Computed values

We ran r2SCAN meta-GGA on hexagonal europium(III) hydroxide and found that its n(H 1s) per atom summed over filled states is 0.3 and its hydrogen 1s band centre (filled states only, valence band top at zero) is -5.45 eV. When Rb2Nb6VCl18 (R-3) is calculated with r²SCAN+U, the electron effective mass mn* (density of states) is 17 m0, the NC (300 K) is 1.8e+21 cm⁻³, the energy distance to the next-lowest conduction band with the same spin orientation is 0.00 eV, the energy separation to the opposite-spin conduction band minimum is 0.00 eV, the hole mass is 7.4 m0 and the density of states effective mass of holes is 4.2 m0. We ran r2SCAN meta-GGA on Hf2ZrPt2 (P4/mbm) and found that its atomic volume is 19.5 Å³ per atom. When NbNiAuZn (P4mm) is calculated with r2SCAN meta-GGA, the ρ × λ (worst axis) is 13.2 ×10⁻¹⁶ Ω m². When La3SnN2 (Pmmn) is calculated with r²SCAN+rVV10, the N(EF) including spin-orbit coupling is 0.53 per eV per atom. We ran r2SCAN meta-GGA on La2Cu4Ga3Sn (P-4m2) and found that its unscreened free-electron (Drude) plasma energy is 4.62 eV, its minimum unscreened ħω_p over polarizations is 3.71 eV, its lowest plasmon excitation energy is 13.12 eV, its LSPR quality factor −ε′/ε″ (λ = 633 nm) is 0.24, its solar energy absorption of an opaque layer is 39 % and its daylight transmittance of a 10 nm film is 30 %. When TlCeSn2Br8 (P2/m) is calculated with r²SCAN+U, the shortest Sn–Br distance is 2.89 Å, the shortest Ce–Br distance is 2.93 Å and the shortest Tl–Br distance is 3.23 Å. We ran r2SCAN meta-GGA on Ba6MgGa2 (Immm) and found that its heat of formation is -0.22 eV/atom.